Computed values

Q: What does HSE06+D3 give for a sheet of AuPS2 (space group Pm) (2 layers)?
A: The theoretical minimum direct band gap is 1.588 eV.

Q: What does HSE06+D3(BJ) give for a sheet of Hf2SnS5Se (space group Cm) (2 layers)?
A: The theoretical minimum direct band gap is 2.004 eV.

Task: estimate the HSE06@PBE result for the (10-10) surface of wurtzite CdSe (space group P63mc) (11.2 Å film).
Answer: theoretical minimum direct band gap 1.900 eV
In experiments on bulk CdSe (hexagonal, P63mc), the band gap is 1.75 eV.

Q: What does DFT-HSE06 give for a (11-20)-oriented surface of AgAl2AuO4 (space group P-6m2, #187) (d_slab = 7.2 Å)?
A: The theoretical minimum direct band gap is 1.608 eV.

Task: estimate the SOGGA result for a (100)-oriented surface of Ac2MgO4 (space group I4/mmm, #139) (d_slab = 9.8 Å).
Answer: theoretical minimum direct band gap 2.030 eV

Q: What does HSEsol give for a (11-20)-oriented surface of I2KTl (space group R-3m, #166) (d_slab = 12.3 Å)?
A: The theoretical minimum direct band gap is 3.486 eV.

Q: What does HSEsol give for a (100)-oriented surface of S4SeSr5 (space group C2/m, #12) (d_slab = 18.4 Å)?
A: The theoretical minimum direct band gap is 1.724 eV.

Task: estimate the HSE12 result for a (001)-oriented surface of C2CsN5 (space group C2/c, #15) (d_slab = 6.0 Å).
Answer: theoretical minimum direct band gap 6.325 eV

Task: estimate the HSEsol+SOC result for AsCsF4 (space group C2, #5).
Answer: theoretical minimum direct band gap 6.241 eV

Q: What does GW (G₀W₀@r2SCAN) give for a free-standing 2D crystal of OSSb2Se (space group C2/m, #12) (1-layer)?
A: The theoretical minimum direct band gap is 3.310 eV.

Q: What does HSE03 give for a free-standing 2D crystal of AsSbTe3 (space group C2/m, #12) (1-layer)?
A: The theoretical minimum direct band gap is 0.646 eV.

Q: What does DFT-HSE06 give for a (110)-oriented surface of O4PtSn (space group I41md, #109) (d_slab = 9.3 Å)?
A: The theoretical minimum direct band gap is 1.955 eV.